Calculated properties

Calculations on WCl(OH)5²⁻ (aq) (octahedral structure, 2S + 1 = 3) with B3LYP-D4/C-PCM with 12 explicit outer waters yield an average bond distance r(W–Cl) of 2.569 Å, a ⟨r(W–OOH)⟩ of 2.046 Å, a hydrogen-bond number NHB (donor: solute, acceptor: outer waters) of 4 and a no. of H-bonds accepted from outer H₂O of 9.